formula  symmetry  method  remark  bulk modulus [GPa]
tungsten diarsenide  P6₃/mmc  MACE-MPA-0 (machine-learned potential)  doubtful: it relaxed to a cell whose proportions differ from the given one's by over 8%  118
Ba₄PoTe₃  Pm3̄m  HSE06  -  29
Ba₂CdS₄Sr  P2/m  MACE-MPA-0 (machine-learned potential)  -  46
Au₂BaGa₂Hf  P6̄m2  PBEsol  -  82
GaAlS3  R32  PBEsol  -  99
dipalladium silicide  Immm  PET-OMat-S (machine-learned potential)  -  154
IrMoZn  P4mm  HSE06  -  202
Be4SO3  P-43m  PBEsol  -  168
As₂BaCa₂  P3̄m1  r²SCAN  -  39
In3GaSb4  Pm  PBEsol  -  44
Co₃O₄Sr  P4/mmm  SevenNet-l3i5 (machine-learned potential)  -  94
Al₂Cd₂S₂Se₃  P3̄m1  PBEsol+D3(BJ)  -  51